Simulation summary

HSE06-D3(BJ)//r2SCAN+rVV10 predicts that the reaction Te(C2H5)2(g) → TeC2H5* + C2H5* (dissociative adsorption; TeC2H5 goes to the As atom and C2H5 to the Al atom) at two bonded surface atoms (bare Al and bare As) on pristine AlAs(110) (simulation box cross-sectional area: 1.36 nm2) (remark: r2SCAN+rVV10 missed its lab check on barriers) has an activation barrier (from the adsorbed state) of 1.87 eV, a transition-state energy (relative to the separated reactants) of 0.07 eV and a reverse barrier of 1.98 eV.

RPBE//r2SCAN+rVV10 gives the reaction OH* + H2S → SH* + H2O (surface group's replacement) on a-InGaZnO<sub>4</sub> slab with a surface OH concentration of 6.9 per nm² (simulation box cross-sectional area: 1.16 nm2) (remark: not checked against measurements; a higher saddle may lie on the way; one patch of a glass that a learned potential made; other bonds change too; the saddle covers only a later part of the step) an activation barrier (largest rise from a minimum to a saddle) of 0.36 eV, a transition-state energy (relative to the separated reactants) of 0.61 eV and an overall barrier (largest rise from any state to a later one, desorption included) of 0.64 eV.

RPBE//r2SCAN+rVV10 predicts that the reaction O-H* + InMe3 → O-InMe2* + CH4 (first ligand exchange) on low-cristobalite SiO<sub>2</sub>(101) carrying 2.4 TMS-capped sites (OSiMe3) and 2.4 OH per nm² (simulation box cross-sectional area: 1.63 nm2) (remark: r2SCAN+rVV10 missed its lab check on barriers) has an activation barrier (from the adsorbed state) of 0.64 eV, a transition-state energy (relative to the separated reactants) of 1.98 eV, a reverse barrier (from the adsorbed products) of 1.40 eV and an overall barrier (largest rise from any state to a later one, desorption included) of 1.98 eV.

rev-vdW-DF2//r2SCAN+rVV10 predicts that the ligand transfer F* + Hacac → acac* + HF, which hands acac to the added Ga atom (originally bonded to 6 F) on (01-12) surface of GaF<sub>3</sub> with one extra GaF<sub>3</sub> unit (periodic surface cell, 2.01 nm² in area) (remark: r2SCAN+rVV10 missed its lab check on barriers; a bond has opened before the start, over an unknown barrier; a higher saddle may lie on the way; the barrier may be largely the molecule's release from another site) has an activation barrier (from the adsorbed state) of 1.32 eV, a transition-state energy (relative to the separated reactants) of -0.56 eV and a reverse barrier (from the adsorbed products) of 0.21 eV.

RPBE//r2SCAN+rVV10 predicts that the reaction O-H* + (O)2Si(OEt)2* → (O)3Si(OEt)* + EtOH (later ligand exchange; following O-H* + Si(OEt)4 → O-Si(OEt)3* + EtOH and then O-H* + O-Si(OEt)3* → (O)2Si(OEt)2* + EtOH; the grafted Si is bonded to two O of the surface) on hydroxylated α-Al2O3(0001), with 15.3 bridging OH per nm² (1.37 nm² cell) (remark: r2SCAN+rVV10 missed its lab check on barriers) has an activation barrier of 1.15 eV and a reverse barrier (from the adsorbed products) of 0.94 eV.

RPBE//r2SCAN+rVV10 gives the reaction AlCl3 → AlCl2* + Cl* (dissociative adsorption) on bare Ge(100) showing the p(2×2) buckled-dimer structure (slab model with a 1.28 nm² lateral cell) (remark: r2SCAN+rVV10 missed its lab check on barriers; the saddle may be that of another motion) an activation barrier (from the adsorbed state) of 0.43 eV, a transition-state energy (relative to the separated reactants) of -0.43 eV, a reverse barrier of -0.12 eV and an overall barrier (largest rise from any state to a later one) of 0.55 eV.

RPBE//r2SCAN+rVV10 gives the etch step HF(g) → F (on 1 In) + H (on 1 As) (HF splitting its H-F bond, starting over In and As) on clean InAs(110) surface (simulation box with 1.57 nm² in-plane area) (remark: not checked against measurements) an activation barrier (from the adsorbed state) of 0.45 eV, a transition-state energy (relative to the separated reactants) of 0.21 eV and a reverse barrier of 0.31 eV.

HSE06-D3(BJ)//r2SCAN+rVV10 gives the reaction InMe3 → InMe2* + Me* (dissociative adsorption) on clean (-111) face of m-HfO<sub>2</sub> (simulation box cross-sectional area: 1.31 nm2) (remark: r2SCAN+rVV10 missed its lab check on barriers; the saddle may be that of another motion) an activation barrier (from the adsorbed state) of 0.23 eV, a transition-state energy (relative to the separated reactants) of -1.42 eV and a reverse barrier of 0.10 eV.

RPBE//r2SCAN+rVV10 predicts that the reaction N-H* + GeMe4 → N-GeMe3* + CH4 (first ligand exchange) on β-Si3N4(0001) with 6.0 NH2 and 6.0 NH per nm² (1.50 nm² cell) (remark: r2SCAN+rVV10 missed its lab check on barriers) has an activation barrier (from the adsorbed state) of 2.98 eV, a transition-state energy (relative to the separated reactants) of 3.26 eV, a reverse barrier (from the adsorbed products) of 3.05 eV and an overall barrier (largest rise from any state to a later one, desorption included) of 3.26 eV.

rev-vdW-DF2//r2SCAN+rVV10 gives the reaction O-TaCl4* + H2O → O-TaCl3(OH)* + HCl (co-reactant's ligand exchange; following O-H* + TaCl5 → O-TaCl4* + HCl; the grafted Ta is bonded to two O of the surface; one surface proton has also moved) on hydroxylated hexagonal La<sub>2</sub>O<sub>3</sub>(0001) (10.0 OH nm⁻²) (slab model with a 1.20 nm² lateral cell) (remark: r2SCAN+rVV10 missed its lab check on barriers; a lower path may exist; the saddle may be that of another motion) an activation barrier (from the adsorbed state) of 0.69 eV, a transition-state energy (relative to the separated reactants) of 0.03 eV, a reverse barrier (from the adsorbed state) of 0.80 eV and an overall barrier (largest rise from any state to a later one, desorption included) of 1.02 eV.

r2SCAN+rVV10 gives the reaction Ga(C2H5)3(g) + NH2* → NH(Ga(C2H5)2)* + C2H6(g) (exchange with a surface group; the two bonds swap partners) at a surface Al atom on AlN (10-10) surface, otherwise clean (neighbouring N site occupied by H, cell area 1.23 nm²) (remark: not checked against measurements; crowded by its periodic images) an activation barrier (from the adsorbed state) of 1.82 eV, a transition-state energy (relative to the separated reactants) of -0.36 eV and a reverse barrier (from the adsorbed products) of 1.61 eV.

HSE06-D3(BJ)//r2SCAN+rVV10 with a ωB97M-V cluster correction predicts that the reaction Br* + H* → HBr(g) (recombinative desorption) at the two atoms of the upper terrace's last dimer (Si-Br and Ge-H) on 2×1-reconstructed Si(001) with rebonded SB steps, otherwise H-terminated (slab model with a 4.73 nm² lateral cell) (remark: r2SCAN+rVV10 missed its lab check on barriers; a lower path may exist; no saddle was found) has an activation barrier of 2.82 eV.

HSE06-D3(BJ)//r2SCAN+rVV10 predicts that the reaction SbH3(g) → SbH2* + H* (dissociative adsorption) at the two atoms of the upper terrace's last dimer (bare Si and bare Si) on otherwise H-covered Si(001)-2×1 with rebonded SB steps (4.73 nm² cell) (remark: r2SCAN+rVV10 missed its lab check on barriers; a barrierless path may exist; a lower path may exist) has an activation barrier (from the adsorbed state) of 0.06 eV, a transition-state energy (relative to the separated reactants) of -0.39 eV, a reverse barrier of 2.35 eV and an overall barrier (largest rise from any state to a later one) of 0.06 eV.

rev-vdW-DF2//r2SCAN+rVV10 gives the ligand transfer F* + TiBr4 → Br* + TiFBr3, which hands Br to a top Zr atom (originally bonded to 6 F) on β-ZrF4(100) (1.54 nm² cell) (remark: r2SCAN+rVV10 missed its lab check on barriers; a higher saddle may lie on the way; the saddle may be that of another motion) an activation barrier (from the adsorbed state) of 0.16 eV, a transition-state energy (relative to the separated reactants) of -0.31 eV and a reverse barrier (from the adsorbed products) of 0.07 eV.

r2SCAN+rVV10 gives the reaction OH* + H2S → SH* + H2O (surface group's replacement) on hydroxylated rutile SnO<sub>2</sub>(110) with 4.7 terminal and 4.7 bridging OH groups per nm² (slab model with a 1.29 nm² lateral cell) (remark: not checked against measurements; sensitive to the slab's thickness) an activation barrier (from the adsorbed state) of 1.14 eV, a transition-state energy (relative to the separated reactants) of 0.76 eV and a reverse barrier (from the adsorbed products) of 1.24 eV.

r2SCAN+rVV10 predicts that the reaction H(g) + SiH3* → SiH2* + H2(g) (abstraction by a radical) at a surface Si atom on otherwise H-terminated 4H-SiC(0001) (neighbouring Si site occupied by H, cell area 0.98 nm²) (remark: this method missed its lab check on barriers; no saddle was found) has an activation barrier (from the start of the path) of 0.00 eV and an overall barrier (largest rise from any state to a later one, desorption included) of 0.03 eV.

r2SCAN on r2SCAN+rVV10 geometries predicts that the reaction Si-C + CH3OH → Si-OCH3 + H-C of one molecule with one Si-C bond in Si<sub>28</sub>B<sub>24</sub>N<sub>54</sub>C<sub>8</sub>H<sub>10</sub> model of amorphous SiBCN with 8 at.% hydrogen (at the bond with the most stable TS found) (remark: barely checked against measurements; the glass is a bond-switching model; this glass's gap and easiest reactions may be those of defects; probably about 0.2 eV too low, to judge by coupled cluster on molecules; the molecule may have easier ways to react; the attacked bond doesn't fully break) has an activation barrier (from the molecule's lowest state beside the bond) of 0.68 eV.

HSE06-D3(BJ)//r2SCAN+rVV10 gives the reaction Zn(C2H5)2(g) + H* → ZnC2H5* + C2H6(g) (exchange with a surface group; the molecule's C atom bonds to the surface group's H atom, and the rest of the molecule stays on the surface) at a surface N adatom on H-passivated InN(0001) (2×2) surface with N adatoms (slab model with a 1.30 nm² lateral cell) (remark: not checked against measurements; a barrierless path may exist; a higher saddle may lie on the way) an activation barrier (from an intermediate) of 1.82 eV, a transition-state energy (relative to the separated reactants) of -0.21 eV and a reverse barrier (from an intermediate) of 1.99 eV.

rev-vdW-DF2 on r2SCAN+rVV10 geometries predicts that the reaction Nb-O + NH3 → Nb-NH2 + H-O of one molecule with one Nb-O bond in non-crystalline Nb<sub>2</sub>O<sub>5</sub> (for one 3.39 Å Nb–O bond chosen for its low-energy transition state, attacked Nb coordinated by 5 O, leaving O by 2 Nb, Nb–O–Nb angles 113° and 134° to that bond) (remark: barely checked against measurements; a learned potential made the glass; other bonds change too; probably about 0.2 eV too low, to judge by coupled cluster on molecules; the search is unsure in glasses with a metal; includes the molecule's move from another atom, where it may react more easily; the attacked bond doesn't fully break) has an activation barrier (from the molecule's lowest state beside the bond) of 0.93 eV.

ωB97M-V//r2SCAN+rVV10 gives the etch step *ZnF + HF(g) → *ZnF-F + H (on 1 S) (HF splitting its H-F bond; once the site has reacted with 1 HF) on bare zinc-blende ZnS(110) (1.22 nm² cell) (remark: not checked against measurements; a barrierless path may exist; a higher saddle may lie on the way; the saddle covers only a later part of the step) an activation barrier (from the adsorbed state) of 1.12 eV, a transition-state energy (relative to the separated reactants) of -0.08 eV and an overall barrier (largest rise from any state to a later one) of 1.12 eV.

rev-vdW-DF2//r2SCAN+rVV10 gives the reaction Ge2H6(g) → GeH3* + GeH3* (dissociative adsorption; GeH3 goes to the Ge atom and GeH3 to the P atom) at the two atoms of one dimer (bare Ge and bare P) on H-terminated Ge(001)-(2×1) except at the reaction site (slab model with a 2.56 nm² lateral cell) (remark: r2SCAN+rVV10 missed its lab check on barriers) an activation barrier (from the adsorbed state) of 0.66 eV, a transition-state energy (relative to the separated reactants) of 0.35 eV, a reverse barrier of 0.99 eV and an overall barrier (largest rise from any state to a later one) of 0.66 eV.

ωB97M-V//r2SCAN+rVV10 gives the reaction SiH2Cl2(g) + H* → SiH2Cl* + HCl(g) (exchange with a surface group; the molecule's Cl atom bonds to the surface group's H atom, and the rest of the molecule stays on the surface) at a surface Ga atom on GaN(0001) surface with hydrogen adatoms (H on 3 of every 4 surface atoms, 1.05 nm² slab cell) (remark: not checked against measurements) an activation barrier (from an intermediate) of 1.32 eV, a transition-state energy (relative to the separated reactants) of 0.38 eV, a reverse barrier (from an intermediate) of 0.74 eV and an overall barrier (largest rise from any state to a later one, desorption included) of 1.62 eV.

HSE06-D3(BJ)//r2SCAN+rVV10 gives the reaction TiCl4 → TiCl3* + Cl* (dissociative adsorption) on bare anatase TiO2(101) (1.16 nm² cell) (remark: r2SCAN+rVV10 missed its lab check on barriers) an activation barrier (from the adsorbed state) of 0.33 eV, a transition-state energy (relative to the separated reactants) of -1.70 eV, a reverse barrier of 0.23 eV and an overall barrier (largest rise from any state to a later one) of 0.33 eV.

rev-vdW-DF2//r2SCAN+rVV10 predicts that the etch step SOCl2(g) → Cl (on 4 Sr) + SOCl (on 1 O and 3 Sr), with the surface's Ti-O, Sr-O, Sr-O and Sr-O parted (SOCl2 breaking its S-Cl bond) on clean tetragonal SrTiO<sub>3</sub>(001) with SrO as the outermost layer (periodic surface cell, 1.21 nm² in area) (remark: not checked against measurements; a higher saddle may lie on the way; a lower path may exist; the path starts from an adduct; the saddle covers only a later part of the step; the saddle may be that of another motion) has an activation barrier (from the start of the path) of 0.17 eV, a transition-state energy (relative to the separated reactants) of -3.63 eV and an overall barrier (largest rise from any state to a later one) of 0.17 eV.